formula, symmetry, system, functional, remark, result
reaction BC* → B* + C* on Si-terminated tetragonal WSi2(112), -, -, r²SCAN+rVV10//rev-vdW-DF2, not checked against measurements; an adsorbed atom has sunk below the surface; the surface itself rearranges, "reaction energy relative to isolated adsorbed species, without coadsorbate interactions 1.00 eV"
amorphous Si4O5N2, -, "reaction Si-O + H2O → Si-OH + H-O of one molecule with one Si-O bond, at one 1.67 Å bond picked for a low product, with the attacked Si bonded to 3 O and 1 N, and the leaving O to 2 Si at an angle of 91° to the bond", r²SCAN+rVV10, "a learned potential made the glass; the highest of 3 saddles; rough, as the saddle's unstable mode wasn't resolved", "zero-point correction to ETS, with the free gas and the empty glass as reference 0.11 eV"
splitting of a free WHF₂ molecule into neutral WF₂ and H fragments, -, -, r²SCAN-D4//ωB97X-D3(BJ), not checked against measurements; a ground state's spin is unsure, ΔE_diss(0 K) 2.93 eV
KAu4In6, P-6m2, r2SCAN structure, LAK + Boltzmann transport with a constant mean free path, the same calculation in r2SCAN missed its lab check, apparent carrier concentration from the magnitude of the mean Hall coefficient at 295 K 1.93 ×10²² cm⁻³; Hall-effect mobility at 295 K per nm of carrier mean free path 1.78 cm²/Vs
NH3 on S's site in free-standing monolayer 2H-MoS2, -, -, hybrid DFT (HSE06), "the same atoms are lower as another defect; a lower bound, as the guest's own compounds aren't counted; not checked against measurements", "formation energy for q = 0, Mo-rich, with μ_N set by N₂ gas and μ_H by H₂ gas 0.36 eV; formation energy for q = 0, S-rich, with μ_N set by N₂ gas and μ_H by H₂ gas 1.82 eV"
"benzaldehyde adsorbed on hydroxylated α-Al2O3(0001), with 15.3 bridging OH per nm²", -, molecularly adsorbed at 0.73 per nm², r²SCAN+rVV10, -, "substrate deformation energy E_def,sub 0.08 eV; adsorbate contribution to the deformation energy 0.01 eV; interaction energy between the distorted adsorbate and distorted surface -0.95 eV; non-local dispersion part of the adsorption energy -0.43 eV"
amorphous In-Ga-Zn oxide (In:Ga:Zn = 2:1:1), -, "O atom (bonded to 3 In and 1 Ga; 3.38 Å from the defect) at an O vacancy holding two H (charge 0; as two H on metals; the missing O was bonded to 2 In and 2 Zn; nearest metals Zn at 2.0 Å, In at 2.1 Å, In at 2.2 Å, Zn at 2.5 Å and Zn at 3.4 Å)", DFT (r2SCAN), such values missed their lab check; a learned potential made the glass, ¹⁷O quadrupolar coupling constant C_Q -3.62 MHz; ηQ 0.11
isolated system of one neutral zirconium atom and one neutral indium atom, -, "head-on approach along the lowest potential curve found, at the stated c.m. energy", scalar-relativistic Hartree-Fock, not checked against measurements, minimum internuclear distance at a collision energy of 1 eV 2.320 Å; minimum internuclear distance at a collision energy of 3 eV 2.138 Å; minimum internuclear distance at a collision energy of 10 eV 1.853 Å; minimum internuclear distance at a collision energy of 30 eV 1.538 Å; minimum internuclear distance at a collision energy of 100 eV 1.206 Å; minimum internuclear distance at a collision energy of 300 eV 0.938 Å
silicon (Si), -, "Bi-Sb pair (Bi_Si–Sb_Si), net charge 0 e", DFT (r2SCAN), such values missed their lab check; one k-point can split like atoms by about 0.3 eV; the frozen core may make Si's shifts 10 to 20% too large, "Si 2p core-electron binding energy shift ΔCEBE referenced to defect-free bulk (initial-state model, mean of 3 atoms at a distance of 2.8 Å from the defect centre) 0.22 eV; Si 2p core-electron binding energy shift ΔCEBE referenced to defect-free bulk (initial-state model, mean of 3 atoms at a distance of 3.7 Å from the defect centre) 0.06 eV; Si 2p core-electron binding energy shift ΔCEBE referenced to defect-free bulk (initial-state model, mean of 2 atoms at a distance of 3.9 Å from the defect centre) 0.11 eV; Si 2p core-electron binding energy shift ΔCEBE referenced to defect-free bulk (initial-state model, mean of 3 atoms at a distance of 4.3 Å from the defect centre) 0.03 eV; Si 2p core-electron binding energy shift ΔCEBE referenced to defect-free bulk (initial-state model, mean of 2 atoms at a distance of 4.4 Å from the defect centre) 0.04 eV; Si 2p core-electron binding energy shift ΔCEBE referenced to defect-free bulk (initial-state model, mean of 3 atoms at a distance of 4.8 Å from the defect centre) 0.05 eV"
amorphous InGaZnO4 of low density (5.24 g/cm³), -, "O atom (bonded to 1 In, 1 Ga and 1 Zn at 1.82 to 2.11 Å) (the lower in coupling of 2 such), defect-free, quenched sample 1", LAK on r²SCAN geometries, such values missed their lab check; a learned potential made the glass, ¹⁷O quadrupolar coupling constant C_Q 4.16 MHz
"initially bare monoclinic HfO2(-111), then modified (O replaced by 2 F: 0.8 per nm²)", -, "recoil ejection of HfF from the surface, kick along the outward normal to the group HfF as a whole with ligands that it shared with its neighbours, which has 5 Hf-O, 1 Hf-F and 1 F-Hf bonds to the surface and whose Hf lies 1.23 Å below the highest atom, 1.31 nm² cell at 0 K, one trajectory after a recoil of 19.28 eV", r²SCAN molecular dynamics, "may be off, as the trajectory didn't conserve energy well", net potential-energy increase ΔEp after 13.57 fs 2.11 eV; net potential-energy increase ΔEp after 24.88 fs 4.31 eV; net potential-energy increase ΔEp after 39.9 fs 7.12 eV; net potential-energy increase ΔEp after 56.87 fs 9.51 eV; net potential-energy increase ΔEp after 79.72 fs 10.50 eV; net potential-energy increase ΔEp after 109.13 fs 11.47 eV
Br-covered Mo(110) (3.6 Br atoms per nm² on the terrace), -, "etch step *MoBr + *Br → MoBr2(g) (the Mo is an adatom, and takes Br from the terrace), 1.12 nm² slab cell", r²SCAN+rVV10, -, "r(Mo-Br) at the TS, bond formed 3.18 Å; length of the shortest of 3 scissile Mo-Br bonds in the transition-state geometry 2.62 Å; length of the longest of 3 scissile Mo-Br bonds in the transition-state geometry 3.56 Å; lower bound on the imaginary frequency of the transition state 78 1/cm"
cubic boron arsenide, -, "substitutional F impurity at the As site, q = +1, S = 1/2, F relaxed off-site, no electron-phonon scattering, defect density 1e20 cm⁻³, RTA at 300 K", HSE06 (partly with r²SCAN force constants) + T-matrix and Boltzmann transport, "the same calculation in r2SCAN missed its lab check on dopants that give free carriers; leaves out scattering by the defect's spin or reorientation; from a small supercell, whose images affect the defect strongly", vibrational frequency below which modes carry 50% of the phonon heat flux 1.7 THz; phonon mean free path (MFP) at which cumulative κ reaches 50% of the total 830 nm
N_O defect in amorphous Ga₂O₃, -, "site: O, original coordination: 3 Ga (1.79, 1.86, 1.98 Å), Fermi level: CBM, reference states: ½N₂ and ½O₂", hybrid DFT (HSE06), "a learned potential made the glass; not checked against measurements, and a related check on crystals missed; a single hole may be bound too weakly; one site in one model", defect formation energy E^f[X^q] for q = 0 4.68 eV
C segregant at the Al-terminated Mo(110)/α-Al₂O₃(0001) coincidence interface, -, "most stable interstitial site, one solute atom per 0.77 nm², matched at 11:4 surface cells, rotated by 7.1°, Al₂O₃ strained by 2.4% and -3.9%", DFT (r2SCAN), "not checked against measurements; an idealized interface, with no sites tried inside the Al2O3; the cell's two interfaces act on each other across the thin layer", energy change on moving the solute from an interstitial site in bulk Mo to the segregation site -2.00 eV
water-solvated [MoO₂Cl(OH)(H₂O)₂] complex, -, "octahedral, S = 0", ωB97M-V/SMD//B3LYP-D4 with 12 explicit outer waters, -, total charge on the outer waters from IAO population analysis 0.28 e
Ba₃Ge₅, Cmcm, "structure optimized with r2SCAN, axes chosen so that c > a > b", r²SCAN with spin–orbit coupling, -, "a-axis ρ₀λ figure of merit in the constant-mean-free-path approximation 39.4 ×10⁻¹⁶ Ω m²; product of bulk resistivity and electron mean free path for current along b, with constant mean free path 39.1 ×10⁻¹⁶ Ω m²; (ρ₀λ)_c, constant mean free path 33.4 ×10⁻¹⁶ Ω m²; ρλ (constant λ, from direction-averaged σ) 37.1 ×10⁻¹⁶ Ω m²"
gaseous BCl2(NHMe), -, name: dichloro(methylamino)borane, B2GP-PLYP-D3(BJ)//ωB97X-D3(BJ), not checked against measurements, adiabatic ionisation energy 9.70 eV
4H-silicon carbide, -, Fe interstitial, DD-RSH-CAM, -, minimum Fe–C interatomic distance in charge state +2 2.02 Å; minimum Fe–C interatomic distance in charge state +1 2.10 Å; minimum Fe–C interatomic distance in charge state -1 1.95 Å
cobalt disilicide (CoSi₂), Fm3̄m, "isolated [110] wire in vacuum, 1.63 nm in diameter,, 63 atoms per unit cell, composition Co₂₁Si₄₂, T = 300 K, transport along the wire axis", PBEsol on rescaled r²SCAN geometries, not checked against measurements; the k-mesh may miscount a channel, ballistic conductance for a Fermi level shift of -0.2 eV 17.2 G₀; ballistic conductance for a Fermi level shift of -0.1 eV 15.9 G₀; ballistic conductance for a Fermi level shift of +0.1 eV 16.8 G₀; ballistic conductance for a Fermi level shift of +0.2 eV 16.8 G₀
A15 IrMo₃, -, DFT-r2SCAN optimised crystal structure, LAK, the lattice has imaginary phonons at 295 K in one or more functionals, ⟨vF⟩ 3.67 ×10⁵ m/s
gaseous GaBrI⁺, -, "singlet, cation of: bromoiodogallium", ωB97X-D3(BJ), -, harmonic normal-mode frequency no. 1 of 4 counted from the lowest 82 1/cm; harmonic normal-mode frequency no. 2 of 4 counted from the lowest 83 1/cm; harmonic normal-mode frequency no. 3 of 4 counted from the lowest 223 1/cm; harmonic normal-mode frequency no. 4 of 4 counted from the lowest 453 1/cm
single Sb-for-Al substitution 4.2 Å under the mixed Al–Ni termination of NiAl(110), -, -, BEEF-vdW on rescaled rev-vdW-DF2 geometries, the same calculation in rev-vdW-DF2 missed its lab check on pure metals, "substitutional incorporation energy (Sb source: gaseous SbH₃ minus 3/2 H₂, Al sink: crystalline Al) 0.76 eV"
Ti-terminated C49 TiSi2(010) / 8 O atoms per nm² / Si2-terminated C49 TiSi2(010) junction, -, "layers listed bottom to top, close-packed directions aligned", DFT (r2SCAN), an idealized interface; a lower structure may exist, "Bader charge transfer per unit area, O (positive when the O donates electrons) -11.5 e/nm²"